DFT results

tetragonal CaPd₇Ge₂ (I4/mmm) by DFT-r2SCAN → unscreened free-carrier plasma energy ħω_p 3.51 eV, smallest principal Drude plasma energy ħω_p 3.35 eV, −ε1/ε2 at 633 nm 0.17, solar absorptance αs (opaque) 41 %, visible light transmittance of a 10 nm film 26 %, spectral width of the hyperbolic regime 0.00 eV
tetragonal Zr₄CuGa (P4/mcc) by DFT-r2SCAN → inverse volume compressibility 109 GPa
orthorhombic EuV₂O₆(IO₃) (Pbcm) by DFT-r2SCAN → onset of opposite-spin states below the top of the valence band 0.08 eV, spin splitting between the conduction band edges 2.34 eV
orthorhombic Ru₂HfSi (Cmcm) by DFT-r2SCAN → ΔEf -0.76 eV/atom
orthorhombic BaAgCmTe₃ (Cmcm) by r2SCAN+rVV10 → total magnetization 0.00 μB per formula unit
PdPtBi6 (R-3) by r2SCAN+rVV10 → mean Bader charge on palladium atoms -0.54 e, mean Bader charge on platinum atoms -0.91 e, mean Bader charge on bismuth atoms 0.24 e
tetragonal LiScVF₆ (P4₂nm) by r2SCAN+U → magnetic moment 0.33 Bohr magnetons per atom
cubic ScCuAuZn (F4̄3m) by DFT-r2SCAN → DOS at EF with SOC 0.48 per eV per atom
Sr2PdAg2 (C2/m) by DFT-r2SCAN → real part of the dielectric function at 633 nm -3.4, imaginary part of the relative permittivity at 633 nm 12
trigonal Ba₃Bi₂ZnO₉ (P3̄m1) by DFT-r2SCAN → real part of the dielectric function at 633 nm 4.7, imaginary part of the relative permittivity at 633 nm 2.0
rhombohedral K₃Mn₂O₈ (R3̄m) by r2SCAN+U → average Bader volume per K atom 18.4 Å^3, average Bader volume per Mn atom 7.1 Å^3, average Bader volume per O atom 16.3 Å^3
SrScIn2 (Pmma) by DFT-r2SCAN → ΔEf -0.52 eV/atom
monoclinic Tl₃Pu₂ZrTe₆ (C2/m) by r2SCAN+rVV10 → m(Pu) 5.13 μ_B, m(Zr) 0.28 μ_B
orthorhombic Y₂InSe (Cmcm) by r2SCAN+rVV10 → first-neighbor distance r(Y–Se) 2.82 angstrom, shortest In–In distance 2.90 angstrom
orthorhombic SrMg₄Ni (Pmma) by DFT-r2SCAN → g(EF) 0.58 per eV per atom
RbSrMnCl5 (C2/c) by DFT-HSE06 → calculated bandgap energy 5.57 eV